## orthorhombic TaGe (#71)
r2SCAN results
modulus of rigidity: 84.1 GPa
Young's modulus E: 217 GPa
Poisson's ratio σ: 0.29
calculated density: 12.1 g/cm^3
bulk modulus (K): 163 GPa
Ranganathan–Ostoja-Starzewski anisotropy index: 0.53

## cubic In5MgSe8 (#216)
r²SCAN+rVV10 results
modulus of rigidity: 13.7 GPa
Young's modulus E: 38.2 GPa
Poisson's ratio σ: 0.39
calculated density: 5.53 g/cm^3
bulk modulus (K): 58.1 GPa
Ranganathan–Ostoja-Starzewski anisotropy index: 2.6

## tetragonal Al4Au8Y (#139)
r2SCAN results
modulus of rigidity: 32.2 GPa
Young's modulus E: 88.4 GPa
Poisson's ratio σ: 0.37
calculated density: 12.9 g/cm^3
bulk modulus (K): 116 GPa
Ranganathan–Ostoja-Starzewski anisotropy index: 0.96

## LaInS3 (Pnma)
r2SCAN results
modulus of rigidity: 39.1 GPa
Young's modulus E: 101 GPa
Poisson's ratio σ: 0.29
calculated density: 5.23 g/cm^3
bulk modulus (K): 78.9 GPa
Ranganathan–Ostoja-Starzewski anisotropy index: 0.11
measured: LaInS3 (orthorhombic, Pbam): density 4.73 g/cm³ (directly measured density)

## La2MgZn4Si3 (P-4m2)
r2SCAN results
modulus of rigidity: 52.3 GPa
Young's modulus E: 129 GPa
Poisson's ratio σ: 0.23
calculated density: 5.60 g/cm^3
bulk modulus (K): 81.1 GPa
Ranganathan–Ostoja-Starzewski anisotropy index: 0.23

## orthorhombic Pd3CaBa2O6 (#69)
r2SCAN results
modulus of rigidity: 24.3 GPa
Young's modulus E: 66.6 GPa
Poisson's ratio σ: 0.37
calculated density: 6.42 g/cm^3
bulk modulus (K): 85.9 GPa
Ranganathan–Ostoja-Starzewski anisotropy index: 1.8

## orthorhombic MgH2 (#61)
r2SCAN results
modulus of rigidity: 38.4 GPa
Young's modulus E: 93.2 GPa
Poisson's ratio σ: 0.21
calculated density: 1.63 g/cm^3
bulk modulus (K): 53.7 GPa
Ranganathan–Ostoja-Starzewski anisotropy index: 0.24
measured: bulk modulus 49.8 GPa (AuSn2 type); MgH2 (P42/mnm): density 1.44 g/cm³

## trigonal ordered LaPd2In0.5Al0.5 (#164)
r2SCAN results
modulus of rigidity: 31.1 GPa
Young's modulus E: 83.5 GPa
Poisson's ratio σ: 0.34
calculated density: 8.16 g/cm^3
bulk modulus (K): 85.9 GPa
Ranganathan–Ostoja-Starzewski anisotropy index: 0.17

## Ni8RhTe8 (Fm-3m)
r2SCAN results
modulus of rigidity: 35.0 GPa
Young's modulus E: 93.0 GPa
Poisson's ratio σ: 0.33
calculated density: 7.58 g/cm^3
bulk modulus (K): 89.7 GPa
Ranganathan–Ostoja-Starzewski anisotropy index: 0.01

## rhombohedral NbTeSe (#160)
r²SCAN+rVV10 results
modulus of rigidity: 26.4 GPa
Young's modulus E: 65.2 GPa
Poisson's ratio σ: 0.24
calculated density: 6.67 g/cm^3
bulk modulus (K): 35.4 GPa
Ranganathan–Ostoja-Starzewski anisotropy index: 2.1

## monoclinic Sc3AsPO (#11)
r2SCAN results
modulus of rigidity: 53.5 GPa
Young's modulus E: 133 GPa
Poisson's ratio σ: 0.24
calculated density: 3.76 g/cm^3
bulk modulus (K): 84.6 GPa
Ranganathan–Ostoja-Starzewski anisotropy index: 0.40

## tetragonal Pd4La2GeP3 (#99)
r2SCAN results
modulus of rigidity: 55.2 GPa
Young's modulus E: 145 GPa
Poisson's ratio σ: 0.31
calculated density: 7.98 g/cm^3
bulk modulus (K): 126 GPa
Ranganathan–Ostoja-Starzewski anisotropy index: 0.26